α-cristobalite SiO2(101) with 4.9 single silanols per nm², reaction O-Hf(NEtMe)3* + MeNH2 → O-Hf(NHMe)(NEtMe)2* + HNEtMe (co-reactant's ligand exchange; following O-H* + Hf(NEtMe)4 → O-Hf(NEtMe)3* + HNEtMe; the grafted Hf is bonded to one O and one OH of the surface), 1.63 nm² cell / rev-vdW-DF2//r2SCAN+rVV10 (remark: not checked against measurements) / ΔE_ads before reaction (negative if bound) -0.81 eV / reaction energy from separated reactants to separated products, best site found -0.12 eV